First-principles data

1. In5GaAsP2Sb3 (No. 6): PBEsol minimum distance from As to its nearest neighbors 2.634 Å, maximum first-shell bond length around arsenic 2.665 Å
2. K5SnAs3 (No. 14): PBEsol minimum distance from As to its nearest neighbors 2.633 Å, maximum first-shell bond length around arsenic 2.721 Å
3. In2Ga4PAs5 (No. 6): PBE minimum distance from As to its nearest neighbors 2.454 Å, maximum first-shell bond length around arsenic 2.666 Å
4. In4AlPAs4 (No. 8): r2SCAN minimum distance from As to its nearest neighbors 2.460 Å, maximum first-shell bond length around arsenic 2.648 Å
5. In4Ga4P5As3 (No. 8): PBE minimum distance from As to its nearest neighbors 2.479 Å, maximum first-shell bond length around arsenic 2.634 Å